crystal & space group & system & method & remark & result \\
\hline
gas-phase EI fragmentation pathway FeBr2(CO) + e⁻ → [FeBr2]⁺ + CO + 2e⁻ & - & - & PBE0-D3(BJ)//ωB97X-D3(BJ) & not checked against measurements & thermodynamic energy threshold E_thr at 0 K 10.27 eV \\
step with initial state cyclo[C(C(C)(CH2))CH(O)CHC(C)CHCH]* and final state cyclo[C(C(C)(CH2))CH(O)CC(C)CHCH]* + H* on Ru (0001) & - & - & harmonic transition-state theory on rev-vdW-DF2 & this method missed its lab check on barriers & log10 k_f(200 °C) in s⁻¹ 0.0; log10 k_f(300 °C) in s⁻¹ 2.4; log10 k_f(400 °C) in s⁻¹ 4.2; base-10 logarithm of the per-site reverse rate constant in s⁻¹ at 300 °C and unit coverages 8.5 \\
HfBr2⁺ + O dissociation pathway of isolated HfOBr2⁺ & - & - & ωB97M-V//ωB97X-D3(BJ) & not checked against measurements & dissociation energy at 0 K 4.53 eV \\
gas-phase dissociative electron attachment e⁻ + SiMe(NHMe) → Si(NHMe)⁻ + CH3 & - & - & ωB97M-V//ωB97X-D3(BJ) & not checked against measurements; a ground state's spin is unsure & thermodynamic energy threshold E_thr at 0 K 3.23 eV \\
saddle point for the gas-phase AlH(CH3)2 + SiH4 → AlH(SiH3)(CH3) + CH4 silylation reaction & - & on the singlet potential energy surface & ωB97X-D3(BJ) & - & magnitude of the imaginary vibrational frequency 1395 cm^-1; r(Al–H) for the extra bond linking the two reactants 1.66 Å; Mayer bond order for the additional inter-reactant Al-H bond 0.29; overall charge on the first reactant's atoms by Hirshfeld (stockholder) partitioning 0.02 e \\
the reaction CHCHC* + O* → CCHC* + OH* on Rh(111) & - & - & harmonic transition-state theory on RPBE//rev-vdW-DF2 & - & base-10 logarithm of the per-site forward rate constant in s⁻¹ at 200 °C and unit coverages -1.9; base-10 logarithm of the per-site forward rate constant in s⁻¹ at 300 °C and unit coverages 0.8; base-10 logarithm of the per-site forward rate constant in s⁻¹ at 400 °C and unit coverages 2.7; base-10 logarithm of the per-site reverse rate constant in s⁻¹ at 300 °C and unit coverages 5.3 \\
tetragonal Ti2N (dititanium nitride) & P4_2/mnm, No. 136 & vacancy-mediated migration of Sn, occupying the Ti lattice site, associated with a missing Ti atom & PBEsol on r2SCAN geometries & the same calculation in r2SCAN missed its lab check & extrinsic diffusion activation energy (fixed vacancy concentration) 1.05 eV \\
monoclinic InGaZnO4 (IGZO) & P2/m, No. 10 & (V_In + V_O) complex, ordered cations, In-site coordination 6 O (2.19 Å mean) and O-site coordination 3 In + 1 Zn (2.12 Å mean), magnetic moment 1 μB at charge +2 and 2 μB at charge +1, metastable structure in charge state +1 & DD-r2SCAN & one charge is never the lowest (negative U) & trap level E_t − E_v (+2/+1) 3.61 eV; trap depth E_c − E_t (+2/+1) 0.47 eV \\